Calculated properties

* YSI, sheet: r²SCAN electron affinity 3.72 eV
* InGaAl2O6 in C2/c, #15, (001) face, 10.4 Å thick film: GGA-PBEsol electron affinity 5.34 eV
* HgTeSe2 in C2/m, sheet, 1 layer: TPSS electron affinity 3.77 eV
* GaAsO4 in C2221, (110) surface, 5.0 Å film: GGA-PBEsol electron affinity 4.86 eV
* Mo2S2SeTe, point defect As_{S} (site 2 of 2) in a sheet, As doping level: 12.5%: r2SCAN+rVV10 (remark: doubtful) electron affinity 5.03 eV
* CsPb2Cl5 in Immm, #71, (100) face, 10.8 Å thick film: HSEsol electron affinity 2.73 eV
* Na5H4F in C2/m, #12, (100) face, 9.7 Å thick film: GGA-PBEsol electron affinity 2.06 eV
* PbCdOCl2 in P21/c, #14, (010) face, 12.1 Å thick film: LDA electron affinity 4.05 eV
* CaO3, thin film exposing the (010) face, slab thickness of about 9 Å: v2-sregTM electron affinity 2.31 eV
* BeHg5Te6 in Cm, #8, (010) face, 20.2 Å thick film: SCAN electron affinity 4.65 eV
* BSe, point defect V_{Se}^{0} in a sheet, 36-site supercell: HSEsol electron affinity 3.80 eV
* tetragonal LiYF4, (001) face, 13.3 Å thick film: r2SCAN+SOC electron affinity 1.31 eV
* In4Te3S, sheet: r2SCAN+D3(BJ) (remark: doubtful) electron affinity 4.29 eV
* SrSbO2Cl in Cmcm, #63, (100) face, 5.6 Å thick film: r²SCAN electron affinity 3.71 eV
* RbTlO in C2/m, #12, (010) face, 11.0 Å thick film: WC electron affinity 1.57 eV
* MgCd4Se5 in I-4, #82, (100) face, 19.1 Å thick film: r2SCAN+D3(BJ) electron affinity 4.88 eV